Computed values

crystal, symmetry, case, functional, remark, result
pristine Ru(0001), -, "band of the antisymmetric deformation of CH3 bonded to Al (2 modes per cell) at the reacting site before the step AlMe2* → AlMe* + Me* (earlier: AlMe3 monomer dissociates at its bond to Me), cell covering 1.0 square nanometres", r²SCAN+rVV10, "such values missed their lab check in r2SCAN+rVV10; one Me had left the Al atom beforehand, which the equation doesn't show; other bonds also changed, which the equation doesn't show", intensity-weighted mean harmonic frequency 1427 1/cm; harmonic band position after H → D exchange 1032 1/cm
bare Ir(111), -, "ordered monolayer of the thiol C10H5F17S (R-SH → RS* + ½ H2, R = 1H,1H,2H,2H-perfluorodecyl)", r²SCAN+rVV10 on rev-vdW-DF2 geometries, "not checked against measurements; a thicker slab probably binds a little more strongly; a small difference, which magnifies errors", "incremental reaction energy per added molecule (2.24 → 2.62 nm⁻², negative if exothermic) -2.8 eV; incremental reaction energy per added molecule (2.62 → 3.14 nm⁻², negative if exothermic) -2.5 eV"
the gas-phase reaction Fe(triaz)2 → Fe(triaz) + triaz, -, "triaz: 1,3-diisopropyltriazenido", a collision-limit estimate on ωB97M-V//PBE0-D3(BJ), not checked against measurements; a ground state's spin is unsure, common logarithm of an upper bound on the high-pressure-limit rate constant in s⁻¹ at 300 °C -17.0
N₂H₄(ad) → 2 NH₂(ad) on Rh(111) (CO precoverage: 9.9 nm⁻²), -, 1.01 nm² of surface per periodic cell, rev-vdW-DF2, this method missed its lab check on clean surfaces' barriers; any barrier to entering the layer is left out, "E_a,app (from the gas-phase reactant) -0.77 eV"
ZrHfO₄, "Pc, no. 7", "Cr_Hf, μ_tot(q = +1) = 1 μB, μ_tot(q = 0) = 2 μB", r2SCAN, such energies were too low in their lab check, "vertical optical emission energy, conduction band to defect, charge +1 before capture 2.60 eV"
hafnium-doped P6₃mc GaN with 1.39% substitution on the gallium sublattice (6.1×10²⁰ dopant atoms/cm³), -, "periodic dopants in charge state q = 0, undoped lattice parameters from r2SCAN, w/o SOC", r2SCAN, not checked against measurements, valence band edge shift due to doping (lowest split component) -0.376 eV; spectral weight of the lowest VBM-derived level 8 %; shift caused by doping in the second lowest of the levels split from the top of the valence band -0.018 eV; spectral weight of the second-lowest VBM-derived level 89 %
β-SiC, -, "B_Si, μ_tot(q = 0) = 1 μB, μ_tot(q = -1) = 0 μB", r2SCAN, from an extrapolated curve; such values missed their lab check, "Franck–Condon relaxation energy in charge state 0 after a vertical transition from charge state -1 0.54 eV; Huang–Rhys factor in charge state 0, starting from the geometry of charge state -1 13"
amorphous Al₂O₃ with 7.2 OH groups/nm², -, "surface O atom (bonded to Al, and to Si of the adsorbate; 0.1 Å below the adsorbate-free surface's top heavy atom) beside the adsorbed product of the step O-H* + SiH3(NiPr2) → O-SiH3* + HNiPr2, surface concentration Γ = 0.90 nm⁻²", r²SCAN on r²SCAN+rVV10 geometries, "one small patch, and a learned potential made the glass; the surface is metastable, as it has a lower form; the product may have lower forms", "Q_Bader of O (ground state) -1.62 e; net Bader charge of the core-ionized oxygen atom, core-hole charge included -0.89 e"